Simulation summary

Within r²SCAN+rVV10, HgUCl4 [No. 15] is found to have a net magnetic moment μ of 0.3 Bohr magnetons per atom.
SrAg2SnSe4 [I222] was studied in r²SCAN+rVV10, where its mean Bader charge on silver atoms equals 0.29 e, its mean Bader charge on strontium atoms equals 1.57 e, its mean Bader charge on tin atoms equals 1.27 e and its mean Bader charge on selenium atoms equals -0.86 e.
CsAmS2 [No. 166] was studied in r²SCAN+rVV10, where its average interband ε₂ between 800 and 2500 nm equals 1.6.
Zr4FeCoP2 [Pm] was studied in r²SCAN, where its net magnetic moment μ equals 0.0 Bohr magnetons per atom.
ScAm3O6 [R-3] was studied in r²SCAN, where its hole effective mass in the ab plane equals 7.5 m0 and its hole mass parallel to the c-axis equals 26 m0.
Cs2PbMgI6 [No. 225] was studied in r²SCAN+rVV10, where its conduction-band density-of-states effective mass equals 0.71 m0, its conduction band effective density of states Nc at room temperature equals 1.5e+19 cm⁻³, its energy offset of the second conduction band from the first equals 1.80 eV, its effective mass of a hole (m*h) equals 1.3 m0, its effective hole mass for density of states calculations equals 5.2 m0 and its effective density of states in the valence band at room temperature equals 3e+20 cm⁻³.
MgAg7Ga2Sn2 [No. 65] was studied in r²SCAN, where its per-atom electron population of the occupied Sn(5s) states equals 1.5, its occupied Sn 5s band centre relative to EF equals -7.22 eV, its per-atom electron population of the occupied Sn(5p) states equals 2.8 and its occupied Sn 5p band centre relative to EF equals -3.38 eV.
Within r²SCAN, Hf3Au [No. 223] is found to have a formation enthalpy of -0.3 eV/atom.
Pd2ZnAl2 [No. 127] was studied in r²SCAN, where its unscreened free-electron (Drude) plasma energy equals 5.37 eV, its minimum Drude plasma frequency over polarization directions equals 5.24 eV, its lowest-energy plasmon equals 16.49 eV, its solar energy absorption of an opaque layer equals 38 %, its daylight transmittance of a 10 nm film equals 15 % and its hyperbolic bandwidth equals 0.00 eV.
Within r²SCAN, FeCo3Al2 [No. 123] is found to have a compression modulus of 189 GPa.
ScTaPd6 [No. 123] was studied in r²SCAN, where its per-atom electron population of the occupied Sc(3d) states equals 1.7, its occupied Sc 3d band centre relative to EF equals -3.52 eV, its per-atom electron population of the occupied Ta(5d) states equals 3.7, its occupied Ta 5d band centre relative to EF equals -4.13 eV, its per-atom electron population of the occupied Pd(4d) states equals 9.3 and its occupied Pd 4d band centre relative to EF equals -4.04 eV.
Within r²SCAN, CaY2Zn [No. 123] is found to have a Bader volume averaged over Ca sites of 20.6 Å^3, a Bader volume averaged over Y sites of 32.8 Å^3 and a Bader volume averaged over Zn sites of 35.0 Å^3.